Compound	Space group	Case	Functional	Remark	Result
(NH2 + H)/AlN(10-10) at full coverage (one NH2 atop each surface Al, one H atop each surface N)	-	band of the rock of NH2 bonded to Al (mixed with the Al-N stretch of NH2 bonded to Al; motion of the slab's own bonds; 4 modes per cell) at the reacting site before the step N-H* + Hf(NEtMe)4 → N-Hf(NEtMe)3* + HNEtMe, A_cell = 0.9 nm²	DFT-PBEsol	not checked against measurements; less sure, as it couples to atoms that were held; rough, from few k-points	infrared intensity per cell, sum of the two in-plane polarizations 430 km/mol
reaction MoO2(C2H5)Cl* + H* → MoO2Cl* + C2H6* on the Mo(110) surface	-	-	optB88-vdW//rev-vdW-DF2	this method puts whole depositions too far uphill	ΔE_r (each adsorbed species calculated separately) 0.28 eV
SiI adsorbed on the (110) facet of tetragonal-phase MoSi2 terminated by molybdenum and silicon	-	-	optB88-vdW//rev-vdW-DF2	the same calculation in rev-vdW-DF2 missed its lab check	reaction energy to form it from the gases SiH4, HI and H2 -1.86 eV
bare W(110) slab	-	isopropoxodimethylaluminium adsorbed on a full inhibitor layer of (dimethylamino)trimethylsilane (bound by SiMe3(NMe2) → SiC5H14N* + ½ H2; 2.0 per nm²), slab cell with a surface area of 1.48 nm²	rev-vdW-DF2//r²SCAN+rVV10	not checked against measurements	molecular adsorption energy, E(surface + molecule) − E(surface) − E(molecule) -0.48 eV
amorphous InGaZnO4 of low density (5.53 g/cm³)	-	In atom (bonded to 6 O; to 5 O without the defect; 3.20 Å from the defect) at interstitial H (charge -1; as a hydroxyl; nearest metals Ga at 2.3 Å, Ga at 2.4 Å, Ga at 3.0 Å, Ga at 3.0 Å and Ga at 3.1 Å)	DFT-r2SCAN	such values missed their lab check, which had only other elements; a learned potential made the glass; metals trap two of the electrons, and in HSE06 such forms are almost never as stable as charge +1; includes a lasting rearrangement of the glass	QCC C_Q for In-115 175 MHz; EFG asymmetry parameter η 0.58
(0001)-oriented wurtzite Al0.67Sc0.33N between shorted (110)-oriented tungsten electrodes	-	abrupt-interface single-domain slab with 8 cation planes, minority cations forming ordered zigzag chains, film lattice imposed in plane on bcc W	HSE06 band edges on the r²SCAN+rVV10 line-up	this method missed its lab check	electron Schottky barrier height with polarization pointing away from the interface 1.32 eV; n-type SBH (polarization into the interface) 1.84 eV; Φ_p (P pointing away from the interface) 2.94 eV; p-type SBH (polarization into the interface) 2.42 eV
zinc-blende InP	No. 216	phosphorus vacancy (V_P), charge +1, atom: P with 4 In at 2.52 to 2.59 Å, 4.2 Å from the defect	HSE06 ΔSCF on r²SCAN geometries	such values missed their lab check, which had only other elements; one k-point can split like atoms by about 0.3 eV	P 2p core-level shift relative to the perfect crystal 0.38 eV
fluorinated bixbyite In2O3(111) surface (3.4 bridging F/nm²)	-	surface In atom (bonded to 3 O and 3 F; 1.5 Å below the surface's top heavy atom)	r²SCAN ΔSCF on r²SCAN+rVV10 geometries	its lab check passed, but had no case like this; its calibration, in a metal, may not carry over	In 3d5/2 XPS binding energy on the vacuum scale with single-line experimental calibration 450.74 eV
wz-AlN with a cation-site Dy concentration of 33.3%	-	zero stress, one Al32Dy16N48 special quasirandom structure (SQS)	DFT (LDA)	not checked against measurements	a 3.319 Å; c-axis lattice parameter 5.133 Å
a-InGaZnO (In:Ga:Zn = 1:3:2)	-	O atom (bonded to 3 Ga; 2.57 Å from the defect) at an O vacancy holding two H (charge 0; as two H on metals; the missing O was bonded to 2 Ga and 1 Zn; nearest metals Ga at 1.9 Å, Ga at 2.0 Å, Zn at 2.2 Å, Ga at 3.1 Å and Ga at 3.2 Å)	HSE06 on r²SCAN geometries	such values missed their lab check; a learned potential made the glass	NQCC C_Q for ¹⁷O 5.66 MHz
diamond-cubic Ge	No. 227	phosphorus-phosphorus pair (P_Ge–P_Ge), most favourable atomic arrangement for each defect charge	DFT-r2SCAN	-	minimum principal component of the elastic dipole tensor for q = 0 (positive = expansive) -6.4 eV; intermediate eigenvalue of the elastic dipole tensor in charge state 0 (positive for lattice expansion) -6.4 eV; largest principal value of the elastic dipole tensor in charge state 0 (positive for lattice expansion) 12.5 eV
the reaction HF* → F* + H* on Si-terminated Mo3Si(110)	-	-	rev-vdW-DF2	-	length of the breaking F-H bond in the transition state 1.30 Å; imaginary frequency of the transition state (magnitude, rigid slab) 932 cm^-1; Bader charge on the adsorbate in the transition state (net) -0.60 e; ZPVE correction to the forward barrier height -0.14 eV
Cr⁻ + S channel of DEA to gaseous CrS	-	-	B2GP-PLYP-D3(BJ)//ωB97X-D3(BJ)	not checked against measurements	minimum energy thermochemically required for the reaction at 0 K 2.49 eV
gaseous Sb(NH2)	-	name: amidoantimony	r²SCAN-D4//ωB97X-D3(BJ)	the singlet is spin-contaminated, so the true gap may differ much; a ground state's spin is unsure	S–T gap E_singlet − E_triplet (without ZPVE) 0.19 eV
gas-phase reaction SiCl(CH3)3 + N2H4 → SiCl(CH3)2(NHNH2) + CH4	-	-	CCSD(T)//ωB97X-D3(BJ)	-	ΔH_rxn at 298 K -65.3 kJ/mol
the gas-phase dissociation SiFBrI2⁻ → SiBrI2 + F⁻	-	-	ωB97M-V//ωB97X-D3(BJ)	not checked against measurements	ΔE_diss(0 K) 4.45 eV